Relaxed structures from a DFT study of Co substituting for Si at the coincidence interface of C54 TiSi2(001) with Ti-terminated TiN(111)

They can include metastable forms and reference structures, such as a clean host or a free molecule. Learned potentials proposed many of the starting structures, and made any amorphous part.

A periodic cell (CoN57Si83Ti118, net moment 2.8 μB), relaxed in r2SCAN with the first 59 atoms held:
259
Lattice="11.873 4.1324 0 2.3153 12.3972 0 -0.4881 -0.3071 22.7451" pbc="T T T"
N 1.489 0.721 18.71
N 5.993 2.881 18.668
N 3.136 3.07 18.7
N 7.623 5.269 18.695
N 4.684 5.479 18.718
N 9.222 7.666 18.739
N 3.45 8.088 18.72
N 10.833 10.036 18.676
N 7.937 10.29 18.726
N 2.166 10.709 18.737
N 12.441 12.46 18.709
N 9.554 12.662 18.678
N 6.671 12.865 18.701
N 11.152 15.067 18.676
N 10.489 5.062 18.759
N 1.853 5.725 18.753
N 12.097 7.457 18.769
N 6.315 7.886 18.763
N 5.061 10.464 18.775
Ti 6.109 4.567 19.762
Ti 10.93 11.698 19.77
Ti 0.026 -0.016 19.913
Ti 4.564 2.109 19.883
Ti 1.655 2.391 19.912
Ti 8.968 4.285 19.94
Ti 7.717 6.919 19.888
Ti 4.81 7.104 19.927
Ti 12.232 9.164 19.925
Ti 9.324 9.356 19.869
Ti 3.497 9.743 19.923
Ti 8.077 11.992 19.931
Ti 5.141 12.143 19.874
Ti 12.467 14.15 19.894
Ti 9.672 14.332 19.906
Ti 3.227 4.673 19.955
Ti 10.572 6.721 20.025
Ti 1.941 7.447 19.95
Ti 6.492 9.552 20.028
Si 1.203 1.204 22.134
Si 3.486 2.709 22.093
Si 8.522 5.519 22.101
Si 6.182 6.657 22.086
Si 1.659 9.376 22.079
Si 10.833 9.557 22.088
Si 8.543 10.79 22.101
Si 3.856 11.013 22.117
Si 8.488 13.602 22.071
Si 10.798 15.091 22.109
Si 3.765 5.577 22.229
Si 1.316 6.602 22.236
Ti 6.071 3.892 22.257
Ti 1.279 3.96 22.319
Ti 10.782 3.991 22.339
Ti 3.899 8.213 22.34
Ti 8.494 8.15 22.325
Ti 6.212 12.269 22.303
Ti 10.915 12.4 22.256
Si 10.831 6.714 22.496
Si 6.184 9.599 22.482
Ti 5.405 2.262 1.533
Ti 12.542 14.668 1.54
Si 3.065 3.678 1.632
Si 7.842 3.665 1.601
Si 5.35 5.007 1.609
Ti 7.785 6.395 1.621
Si 3.019 9.116 1.634
Ti 10.168 10.533 1.603
Si 3.053 11.905 1.625
Si 12.596 11.93 1.605
Si 5.333 13.276 1.592
Si 10.097 13.276 1.584
Ti 0.697 2.238 1.713
Si 10.111 5.041 1.68
Ti 3.034 6.395 1.683
Si 5.464 7.777 1.716
Si 10.162 7.788 1.723
Si 7.792 9.128 1.717
Si 12.484 9.139 1.669
Ti 5.38 10.547 1.703
Si 7.831 11.881 1.66
Si 5.432 3.648 3.746
Si 7.677 13.285 3.746
Si 12.437 13.296 3.743
Si 0.6 0.847 3.803
Ti 3.015 2.265 3.755
Si 0.659 3.67 3.778
Si 10.186 3.652 3.771
Si 2.974 5.006 3.79
Si 7.714 4.989 3.787
Ti 5.377 6.373 3.806
Ti 10.124 6.395 3.828
Si 3.028 7.793 3.798
Si 7.781 7.775 3.824
Si 5.347 9.131 3.81
Si 10.078 9.171 3.786
Ti 2.985 10.535 3.777
Ti 7.742 10.544 3.811
Ti 12.491 10.557 3.765
Si 5.401 11.956 3.8
Si 10.154 11.956 3.751
Ti 10.091 14.67 3.757
Si 4.254 1.629 5.899
Si 1.78 2.941 5.868
Si 6.539 2.968 5.916
Ti 4.188 4.342 5.92
Ti 8.96 4.34 5.944
Si 6.619 5.722 5.945
Si 11.369 5.72 5.939
Si 1.829 5.761 5.884
Si 4.149 7.102 5.919
Ti 1.797 8.522 5.91
Ti 11.299 8.484 5.869
Si 4.202 9.883 5.899
Si 8.937 9.875 5.937
Si 6.521 11.236 5.94
Si 11.264 11.256 5.88
Ti 4.157 12.624 5.918
Ti 8.905 12.627 5.899
Si 11.331 14.012 5.912
Si 13.621 15.369 5.936
Si 8.89 7.071 5.959
Ti 6.557 8.479 5.959
Si 11.25 9.891 7.943
Ti 1.798 4.332 7.964
Si 1.713 7.112 8.005
Si 11.206 7.132 7.975
Ti 4.144 8.504 8.033
Si 4.117 11.228 8.003
Si 8.914 11.243 8.01
Si 8.952 14.025 8.037
Si 1.845 1.659 8.051
Si 4.113 2.949 8.089
Ti 6.542 4.343 8.142
Ti 11.357 4.367 8.137
Si 8.996 5.735 8.114
Si 4.154 5.76 8.057
Si 6.469 7.086 8.097
Ti 8.885 8.502 8.106
Si 1.838 9.901 8.085
Si 6.502 9.945 8.062
Ti 6.502 12.65 8.057
Ti 11.242 12.609 8.088
Si 11.23 15.309 8.09
Si 12.42 9.178 9.912
Co 7.675 10.822 9.881
Ti 0.448 2.457 10.086
Ti 5.514 2.565 10.137
Ti 2.809 6.347 10.101
Ti 10.162 10.482 10.124
Ti 7.593 6.1 10.168
Si 5.292 7.847 10.155
Ti 5.121 10.484 10.184
Ti 12.552 14.784 10.168
Si 7.914 3.485 10.33
Si 2.825 3.59 10.291
Si 2.86 8.955 10.304
Si 4.104 12.798 10.267
Si 9.376 12.849 10.254
Si 10.171 5.06 10.35
Si 5.017 5.244 10.405
Si 10.161 7.92 10.364
Si 12.408 12.074 10.364
Si 7.849 8.68 10.476
Si 6.583 12.768 10.574
Ti 0.009 0 12.402
Ti 12.186 9.075 12.397
Ti 1.662 2.348 12.498
Ti 9.02 4.317 12.526
Ti 6.195 4.508 12.536
Ti 3.307 4.765 12.506
Ti 10.608 6.659 12.51
Ti 4.867 7.069 12.497
Ti 1.976 7.394 12.535
Ti 6.467 9.51 12.505
Ti 10.947 11.746 12.523
Ti 8.111 11.925 12.481
Ti 9.708 14.355 12.462
Ti 4.499 2.119 12.572
Ti 7.762 6.972 12.637
Ti 9.341 9.311 12.587
Ti 3.608 9.769 12.576
Ti 5.198 12.122 12.608
Ti 12.609 14.08 12.622
N 1.742 4.04 13.647
N 3.002 1.406 13.721
N 0.133 1.623 13.69
N 7.525 3.587 13.732
N 4.637 3.813 13.711
N 9.126 5.989 13.743
N 6.245 6.198 13.73
N 3.353 6.422 13.716
N 10.734 8.365 13.708
N 4.969 8.785 13.711
N 2.114 9.027 13.742
N 12.34 10.759 13.662
N 9.465 10.992 13.72
N 6.596 11.189 13.71
N 3.672 11.43 13.719
N 11.071 13.395 13.709
N 8.204 13.585 13.697
N 12.718 15.778 13.721
N 7.842 8.616 13.783
Ti 1.498 0.688 14.936
Ti 6.006 2.868 14.92
Ti 3.106 3.081 14.932
Ti 10.496 5.04 14.94
Ti 4.739 5.472 14.936
Ti 1.843 5.685 14.902
Ti 12.117 7.444 14.907
Ti 10.859 10.05 14.916
Ti 5.087 10.468 14.949
Ti 12.466 12.434 14.94
Ti 9.58 12.665 14.918
Ti 11.189 15.046 14.943
Ti 7.622 5.26 14.952
Ti 9.242 7.661 14.976
Ti 6.336 7.877 14.965
Ti 3.465 8.082 14.954
Ti 7.952 10.268 14.955
Ti 2.21 10.704 14.955
Ti 6.69 12.864 14.95
N 0 -0.02 16.229
N 4.492 2.145 16.199
N 1.611 2.371 16.214
N 9.006 4.33 16.217
N 6.107 4.542 16.203
N 3.22 4.759 16.202
N 10.622 6.712 16.222
N 7.734 6.934 16.233
N 4.84 7.149 16.228
N 1.963 7.362 16.212
N 12.227 9.102 16.203
N 9.344 9.319 16.223
N 6.457 9.536 16.24
N 3.58 9.757 16.234
N 10.952 11.711 16.201
N 8.069 11.936 16.213
N 5.19 12.146 16.223
N 12.577 14.113 16.217
N 9.688 14.324 16.201
Ti 2.986 1.426 17.491
Ti 0.119 1.656 17.517
Ti 7.498 3.606 17.463
Ti 4.595 3.822 17.469
Ti 1.727 4.043 17.508
Ti 9.114 5.993 17.519
Ti 6.212 6.22 17.485
Ti 3.338 6.422 17.503
Ti 10.731 8.376 17.506
Ti 7.823 8.598 17.526
Ti 4.955 8.826 17.535
Ti 2.061 9.04 17.5
Ti 12.342 10.771 17.473
Ti 9.443 10.98 17.467
Ti 6.564 11.202 17.518
Ti 3.687 11.434 17.498
Ti 11.068 13.391 17.466
Ti 8.191 13.602 17.474
Ti 12.688 15.787 17.509

A periodic cell (CoN57Si83Ti118, net moment 3.6 μB), relaxed in r2SCAN with the first 59 atoms held:
259
Lattice="11.873 4.1324 0 2.3153 12.3972 0 -0.4881 -0.3071 22.7451" pbc="T T T"
N 1.489 0.721 18.71
N 5.993 2.881 18.668
N 3.136 3.07 18.7
N 7.623 5.269 18.695
N 4.684 5.479 18.718
N 9.222 7.666 18.739
N 3.45 8.088 18.72
N 10.833 10.036 18.676
N 7.937 10.29 18.726
N 2.166 10.709 18.737
N 12.441 12.46 18.709
N 9.554 12.662 18.678
N 6.671 12.865 18.701
N 11.152 15.067 18.676
N 10.489 5.062 18.759
N 1.853 5.725 18.753
N 12.097 7.457 18.769
N 6.315 7.886 18.763
N 5.061 10.464 18.775
Ti 6.109 4.567 19.762
Ti 10.93 11.698 19.77
Ti 0.026 -0.016 19.913
Ti 4.564 2.109 19.883
Ti 1.655 2.391 19.912
Ti 8.968 4.285 19.94
Ti 7.717 6.919 19.888
Ti 4.81 7.104 19.927
Ti 12.232 9.164 19.925
Ti 9.324 9.356 19.869
Ti 3.497 9.743 19.923
Ti 8.077 11.992 19.931
Ti 5.141 12.143 19.874
Ti 12.467 14.15 19.894
Ti 9.672 14.332 19.906
Ti 3.227 4.673 19.955
Ti 10.572 6.721 20.025
Ti 1.941 7.447 19.95
Ti 6.492 9.552 20.028
Si 1.203 1.204 22.134
Si 3.486 2.709 22.093
Si 8.522 5.519 22.101
Si 6.182 6.657 22.086
Si 1.659 9.376 22.079
Si 10.833 9.557 22.088
Si 8.543 10.79 22.101
Si 3.856 11.013 22.117
Si 8.488 13.602 22.071
Si 10.798 15.091 22.109
Si 3.765 5.577 22.229
Si 1.316 6.602 22.236
Ti 6.071 3.892 22.257
Ti 1.279 3.96 22.319
Ti 10.782 3.991 22.339
Ti 3.899 8.213 22.34
Ti 8.494 8.15 22.325
Ti 6.212 12.269 22.303
Ti 10.915 12.4 22.256
Si 10.831 6.714 22.496
Si 6.184 9.599 22.482
Ti 5.413 2.234 1.529
Ti 12.552 14.637 1.537
Si 3.071 3.647 1.629
Si 7.853 3.634 1.597
Si 5.358 4.978 1.61
Ti 7.795 6.362 1.618
Si 3.026 9.088 1.641
Ti 10.176 10.5 1.598
Si 3.061 11.874 1.626
Si 7.84 11.851 1.649
Si 12.603 11.9 1.601
Si 5.342 13.244 1.602
Si 10.107 13.245 1.585
Ti 0.701 2.204 1.719
Si 10.121 5.003 1.69
Ti 3.041 6.367 1.682
Si 5.475 7.747 1.706
Si 10.162 7.754 1.723
Si 7.797 9.097 1.715
Si 12.494 9.103 1.68
Ti 5.386 10.518 1.705
Si 5.481 3.605 3.744
Si 10.21 11.911 3.734
Si 7.72 13.25 3.732
Si 12.486 13.257 3.746
Si 0.655 0.803 3.824
Ti 3.061 2.23 3.759
Si 0.718 3.624 3.795
Si 10.245 3.606 3.776
Si 7.768 4.945 3.781
Si 3.026 4.967 3.787
Ti 5.43 6.332 3.799
Ti 10.185 6.346 3.829
Si 3.081 7.75 3.798
Si 7.831 7.727 3.812
Si 5.393 9.093 3.812
Si 10.148 9.129 3.782
Ti 3.037 10.493 3.793
Ti 7.793 10.505 3.801
Ti 12.547 10.518 3.767
Si 5.449 11.913 3.809
Ti 10.14 14.628 3.755
Si 4.309 1.569 5.883
Si 1.832 2.855 5.907
Si 6.594 2.902 5.922
Ti 4.24 4.281 5.913
Ti 9.008 4.273 5.938
Si 6.662 5.643 5.942
Si 1.877 5.671 5.887
Si 4.2 7.03 5.917
Si 8.943 6.99 5.939
Ti 1.849 8.442 5.909
Ti 6.61 8.396 5.935
Ti 11.35 8.405 5.887
Si 4.263 9.805 5.926
Si 8.999 9.781 5.893
Si 6.561 11.134 5.927
Si 11.323 11.195 5.875
Ti 8.97 12.567 5.853
Si 11.387 13.964 5.912
Si 11.427 5.651 5.961
Ti 4.218 12.54 5.951
Si 13.668 15.288 5.969
Si 9.012 11.161 7.936
Ti 1.882 4.25 8.001
Si 1.804 7.027 7.98
Si 11.296 7.063 8.039
Ti 8.969 8.401 8.049
Si 11.348 9.812 7.953
Ti 6.593 12.567 7.992
Si 9.025 13.911 8.009
Si 1.939 1.522 8.117
Si 4.214 2.899 8.07
Si 4.23 5.693 8.075
Si 9.043 5.668 8.099
Si 6.532 6.974 8.067
Ti 4.255 8.399 8.055
Si 1.932 9.782 8.11
Si 6.714 9.761 8.116
Si 4.2 11.124 8.08
Ti 11.352 12.553 8.082
Si 11.292 15.272 8.105
Ti 6.591 4.268 8.155
Ti 11.418 4.277 8.169
Si 12.344 8.903 9.936
Si 7.814 11.613 9.923
Ti 0.546 2.186 10.144
Ti 5.551 2.205 10.102
Ti 2.735 6.151 10.091
Ti 10.218 10.484 10.094
Ti 7.732 6.161 10.172
Si 5.93 8.017 10.22
Ti 5.444 10.496 10.152
Ti 12.589 14.727 10.194
Si 2.921 3.426 10.342
Si 7.843 3.51 10.332
Si 5.643 13.237 10.32
Si 10.168 5.012 10.372
Si 5.081 5.149 10.353
Si 9.905 7.85 10.397
Si 3.233 8.7 10.351
Co 7.921 9.219 10.395
Si 3.291 11.834 10.351
Si 12.484 12.025 10.359
Si 10.036 13.055 10.355
Ti 4.823 7.131 12.434
Ti 12.195 9.132 12.409
Ti 8.108 11.96 12.394
Ti 4.442 2.153 12.531
Ti 8.977 4.331 12.534
Ti 6.185 4.519 12.529
Ti 3.292 4.79 12.505
Ti 10.588 6.673 12.511
Ti 1.987 7.434 12.499
Ti 6.439 9.54 12.548
Ti 3.551 9.873 12.519
Ti 5.128 12.148 12.547
Ti 9.683 14.37 12.498
Ti -0.092 0.029 12.566
Ti 1.642 2.392 12.573
Ti 7.723 6.996 12.588
Ti 9.345 9.318 12.574
Ti 10.954 11.751 12.558
Ti 12.555 14.104 12.654
N 2.982 1.42 13.732
N 0.114 1.67 13.743
N 4.623 3.828 13.697
N 1.73 4.071 13.665
N 9.096 6.011 13.741
N 6.214 6.223 13.69
N 3.345 6.452 13.703
N 10.732 8.38 13.706
N 4.935 8.825 13.683
N 2.096 9.059 13.732
N 12.352 10.786 13.677
N 9.442 11.006 13.698
N 6.573 11.226 13.675
N 11.045 13.403 13.745
N 8.171 13.611 13.689
N 7.501 3.602 13.752
N 7.831 8.633 13.753
N 3.649 11.476 13.754
N 12.662 15.789 13.769
Ti 5.978 2.882 14.916
Ti 3.105 3.103 14.941
Ti 7.597 5.287 14.943
Ti 4.732 5.5 14.92
Ti 1.841 5.706 14.904
Ti 12.097 7.464 14.931
Ti 6.323 7.888 14.95
Ti 3.46 8.114 14.935
Ti 10.846 10.062 14.915
Ti 7.938 10.287 14.935
Ti 5.061 10.496 14.939
Ti 9.552 12.67 14.915
Ti 6.673 12.875 14.916
Ti 1.487 0.716 14.96
Ti 10.475 5.067 14.965
Ti 9.219 7.683 14.963
Ti 2.192 10.718 14.974
Ti 12.455 12.441 14.952
Ti 11.168 15.064 14.967
N -0.014 -0.004 16.244
N 4.483 2.152 16.199
N 1.605 2.387 16.228
N 8.985 4.345 16.226
N 6.095 4.554 16.199
N 3.217 4.774 16.203
N 10.608 6.729 16.232
N 7.719 6.949 16.226
N 4.83 7.163 16.217
N 1.961 7.377 16.212
N 12.221 9.121 16.209
N 9.332 9.331 16.218
N 6.444 9.547 16.227
N 3.573 9.766 16.233
N 10.94 11.722 16.2
N 8.053 11.942 16.206
N 5.185 12.156 16.221
N 12.564 14.122 16.229
N 9.669 14.33 16.205
Ti 2.984 1.429 17.489
Ti 0.114 1.663 17.53
Ti 7.489 3.611 17.466
Ti 4.591 3.83 17.468
Ti 1.725 4.05 17.512
Ti 9.105 6.002 17.515
Ti 6.206 6.227 17.48
Ti 3.336 6.428 17.499
Ti 10.726 8.384 17.505
Ti 7.817 8.603 17.522
Ti 4.952 8.831 17.531
Ti 2.059 9.044 17.501
Ti 12.338 10.777 17.473
Ti 9.438 10.983 17.463
Ti 6.562 11.206 17.512
Ti 3.683 11.437 17.499
Ti 11.06 13.393 17.472
Ti 8.184 13.605 17.47
Ti 12.682 15.791 17.521

A periodic cell (CoN57Si83Ti118, net moment 4.5 μB), relaxed in r2SCAN with the first 59 atoms held:
259
Lattice="11.873 4.1324 0 2.3153 12.3972 0 -0.4881 -0.3071 22.7451" pbc="T T T"
N 1.489 0.721 18.71
N 5.993 2.881 18.668
N 3.136 3.07 18.7
N 7.623 5.269 18.695
N 4.684 5.479 18.718
N 9.222 7.666 18.739
N 3.45 8.088 18.72
N 10.833 10.036 18.676
N 7.937 10.29 18.726
N 2.166 10.709 18.737
N 12.441 12.46 18.709
N 9.554 12.662 18.678
N 6.671 12.865 18.701
N 11.152 15.067 18.676
N 10.489 5.062 18.759
N 1.853 5.725 18.753
N 12.097 7.457 18.769
N 6.315 7.886 18.763
N 5.061 10.464 18.775
Ti 6.109 4.567 19.762
Ti 10.93 11.698 19.77
Ti 0.026 -0.016 19.913
Ti 4.564 2.109 19.883
Ti 1.655 2.391 19.912
Ti 8.968 4.285 19.94
Ti 7.717 6.919 19.888
Ti 4.81 7.104 19.927
Ti 12.232 9.164 19.925
Ti 9.324 9.356 19.869
Ti 3.497 9.743 19.923
Ti 8.077 11.992 19.931
Ti 5.141 12.143 19.874
Ti 12.467 14.15 19.894
Ti 9.672 14.332 19.906
Ti 3.227 4.673 19.955
Ti 10.572 6.721 20.025
Ti 1.941 7.447 19.95
Ti 6.492 9.552 20.028
Si 1.203 1.204 22.134
Si 3.486 2.709 22.093
Si 8.522 5.519 22.101
Si 6.182 6.657 22.086
Si 1.659 9.376 22.079
Si 10.833 9.557 22.088
Si 8.543 10.79 22.101
Si 3.856 11.013 22.117
Si 8.488 13.602 22.071
Si 10.798 15.091 22.109
Si 3.765 5.577 22.229
Si 1.316 6.602 22.236
Ti 6.071 3.892 22.257
Ti 1.279 3.96 22.319
Ti 10.782 3.991 22.339
Ti 3.899 8.213 22.34
Ti 8.494 8.15 22.325
Ti 6.212 12.269 22.303
Ti 10.915 12.4 22.256
Si 10.831 6.714 22.496
Si 6.184 9.599 22.482
Ti 5.416 2.235 1.53
Ti 12.555 14.639 1.532
Si 3.073 3.645 1.627
Si 7.856 3.633 1.596
Si 5.359 4.978 1.609
Ti 7.797 6.36 1.615
Si 3.027 9.086 1.636
Ti 10.178 10.499 1.601
Si 3.061 11.877 1.621
Si 7.843 11.852 1.645
Si 12.605 11.9 1.596
Si 10.108 13.246 1.586
Si 5.345 13.251 1.597
Ti 0.702 2.209 1.717
Si 10.124 5.007 1.691
Ti 3.043 6.365 1.679
Si 5.477 7.745 1.699
Si 10.166 7.753 1.726
Si 7.799 9.095 1.71
Si 12.495 9.1 1.681
Ti 5.387 10.519 1.699
Si 5.487 3.607 3.747
Si 10.222 11.914 3.737
Si 7.733 13.249 3.732
Si 12.485 13.258 3.734
Si 0.654 0.805 3.819
Ti 3.064 2.228 3.759
Si 0.72 3.628 3.8
Si 10.243 3.608 3.775
Si 7.772 4.946 3.781
Si 3.038 4.961 3.782
Ti 5.439 6.333 3.796
Ti 10.188 6.346 3.837
Si 3.088 7.749 3.787
Si 7.843 7.729 3.802
Si 5.401 9.097 3.798
Si 10.158 9.124 3.792
Ti 3.037 10.495 3.779
Ti 7.809 10.503 3.789
Ti 12.553 10.521 3.759
Si 5.449 11.916 3.789
Ti 10.146 14.63 3.758
Si 4.326 1.577 5.875
Si 1.836 2.844 5.913
Si 6.599 2.906 5.925
Ti 4.24 4.284 5.926
Ti 9.012 4.285 5.939
Si 1.876 5.641 5.864
Si 6.669 5.64 5.946
Si 4.205 7.026 5.904
Si 8.941 7.004 5.946
Ti 6.608 8.389 5.91
Ti 11.362 8.4 5.917
Ti 1.857 8.457 5.881
Si 4.258 9.809 5.901
Si 9.014 9.797 5.889
Si 6.574 11.156 5.882
Si 11.34 11.191 5.882
Ti 4.227 12.536 5.929
Ti 8.987 12.562 5.867
Si 11.4 13.965 5.915
Si 11.443 5.654 5.961
Si 13.676 15.297 5.952
Si 1.847 7.029 7.88
Ti 1.862 4.213 8.005
Si 6.502 6.997 8.044
Ti 4.253 8.417 8.016
Ti 8.991 8.443 8.04
Si 6.68 9.807 7.978
Si 11.43 9.82 7.982
Si 9.026 11.149 7.98
Ti 6.624 12.561 7.971
Si 9.063 13.91 8.011
Si 1.979 1.483 8.098
Si 4.199 2.896 8.078
Si 4.173 5.701 8.101
Si 8.995 5.697 8.118
Si 11.259 7.049 8.112
Si 1.961 9.79 8.107
Si 4.253 11.114 8.061
Ti 11.395 12.552 8.097
Si 11.302 15.276 8.097
Ti 6.562 4.277 8.168
Ti 11.417 4.275 8.153
Si 7.878 11.876 9.937
Si 12.107 8.572 10.018
Ti 5.582 2.235 10.096
Ti 2.437 6.085 10.073
Ti 5.598 10.525 10.109
Ti 10.287 10.452 10.13
Ti 0.591 1.911 10.159
Ti 7.574 6.126 10.172
Si 5.672 7.952 10.205
Ti 12.709 14.944 10.167
Si 7.896 3.494 10.335
Co 9.938 7.682 10.336
Si 3.142 8.695 10.313
Si 5.673 13.233 10.296
Si 2.854 3.397 10.352
Si 4.921 5.163 10.383
Si 10.039 5.244 10.376
Si 7.929 8.95 10.408
Si 3.383 11.649 10.365
Si 10.054 13.06 10.388
Si 12.438 12.283 10.479
Ti 4.832 7.108 12.448
Ti 8.085 11.964 12.412
Ti -0.081 0.019 12.549
Ti 4.43 2.165 12.511
Ti 8.984 4.325 12.547
Ti 6.176 4.528 12.509
Ti 3.267 4.794 12.505
Ti 10.619 6.697 12.536
Ti 1.973 7.433 12.522
Ti 12.207 9.153 12.475
Ti 6.445 9.516 12.538
Ti 3.562 9.855 12.498
Ti 5.127 12.139 12.521
Ti 9.671 14.377 12.519
Ti 1.634 2.396 12.577
Ti 7.751 6.99 12.6
Ti 9.344 9.319 12.586
Ti 10.936 11.747 12.59
Ti 12.54 14.094 12.638
N 2.976 1.419 13.724
N 4.614 3.833 13.693
N 1.725 4.072 13.681
N 9.115 6.012 13.737
N 6.223 6.223 13.695
N 3.337 6.453 13.706
N 10.734 8.386 13.71
N 4.938 8.814 13.679
N 2.09 9.062 13.724
N 12.346 10.797 13.704
N 9.427 11.005 13.715
N 6.566 11.217 13.675
N 3.651 11.469 13.742
N 11.037 13.404 13.746
N 8.162 13.614 13.686
N 0.114 1.665 13.756
N 7.494 3.611 13.752
N 7.836 8.626 13.771
N 12.667 15.786 13.765
Ti 5.972 2.888 14.915
Ti 3.097 3.107 14.94
Ti 7.599 5.287 14.941
Ti 4.732 5.501 14.917
Ti 1.841 5.708 14.921
Ti 12.1 7.469 14.948
Ti 3.457 8.115 14.936
Ti 10.842 10.059 14.932
Ti 7.936 10.286 14.937
Ti 5.062 10.491 14.93
Ti 9.551 12.669 14.926
Ti 6.668 12.877 14.909
Ti 1.484 0.713 14.952
Ti 10.477 5.063 14.968
Ti 9.227 7.683 14.971
Ti 6.324 7.889 14.952
Ti 2.19 10.716 14.961
Ti 12.447 12.449 14.96
Ti 11.169 15.065 14.966
N -0.012 -0.008 16.241
N 4.481 2.15 16.195
N 1.607 2.383 16.229
N 8.986 4.345 16.226
N 6.095 4.554 16.198
N 3.219 4.774 16.207
N 10.608 6.727 16.237
N 7.72 6.948 16.229
N 4.83 7.163 16.217
N 1.961 7.38 16.216
N 12.221 9.122 16.22
N 9.328 9.332 16.224
N 6.441 9.547 16.227
N 3.572 9.767 16.229
N 10.938 11.726 16.209
N 8.048 11.942 16.206
N 5.183 12.154 16.216
N 12.564 14.124 16.23
N 9.666 14.333 16.204
Ti 2.984 1.428 17.489
Ti 0.115 1.661 17.53
Ti 7.489 3.611 17.465
Ti 4.59 3.828 17.468
Ti 1.725 4.048 17.515
Ti 9.106 6.001 17.519
Ti 6.205 6.226 17.48
Ti 3.336 6.428 17.501
Ti 10.726 8.383 17.512
Ti 7.816 8.603 17.523
Ti 4.951 8.831 17.531
Ti 2.059 9.046 17.501
Ti 12.337 10.779 17.478
Ti 9.437 10.984 17.466
Ti 6.56 11.205 17.511
Ti 3.683 11.436 17.497
Ti 11.059 13.396 17.476
Ti 8.182 13.606 17.472
Ti 12.683 15.791 17.519
